Computed values

We ran LDA on r2SCAN+rVV10 geometries on a free-standing (110) slab of polar orthorhombic (Pca21) Hf0.5Zr0.5O2 with 8 cation layers ([001] polar axis, Hf and Zr on alternating atomic planes, H2O adsorbed on both surfaces at 2 per 37 Å² each) (remark: not checked against measurements; sensitive to the arrangement of H) and found that its unsigned vacuum potential jump ΔV_vac between opposite faces is 0.13 eV.

We ran LDA on r2SCAN+rVV10 geometries on an unsupported 6-cation-layer HfO2 (010) slab cleaved from the monoclinic P21/c phase (2 HF adsorbed on each surface per 26 Å² cell) (remark: not checked against measurements; sensitive to the arrangement of H) and found that its unsigned vacuum potential jump ΔV_vac between opposite faces is 0.00 eV.

When a free-standing (110) slab of nonpolar orthorhombic (Pbcn) ZrO2 with 4 cation layers (reference cell for hkl: 5.0 × 5.6 × 5.2 Å, adsorbate loading per face: 2 H2O per 39 Å²) is calculated with r2SCAN on r2SCAN+rVV10 geometries (remark: not checked against measurements; the Pbcn crystal isn't quite a minimum; it may have no barrier to the lower form; sensitive to the arrangement of H; only metastable), the unsigned vacuum potential jump ΔV_vac between opposite faces is 0.00 eV.

We ran HSE06 on r2SCAN+rVV10 geometries on a free-standing (100) film of 6 cation layers cut from brookite (Pbca) TiO2 (indexed on a 9.2 × 5.4 × 5.1 Å cell, with 4 H2O taken up on each face per 28 Å² cell) (remark: not checked against measurements; some molecules are loosely bound and turn easily; sensitive to the arrangement of H) and found that its unsigned vacuum potential jump ΔV_vac between opposite faces is 0.01 eV and its IP − IP_bare (each from the bulk valence band edge and averaged over both faces) is -1.39 eV.

We ran r2SCAN on r2SCAN+rVV10 geometries on C2/m β-Ga2O3 as a free-standing (100) film of 6 cation layers (indexed on a 12.2 × 3.0 × 5.8 Å cell, 2×1 cell, with 2 × (O replaced by NH) on each face per 35 Å² cell) (remark: not checked against measurements; sensitive to the arrangement of H) and found that its unsigned vacuum potential jump ΔV_vac between opposite faces is 0.00 eV.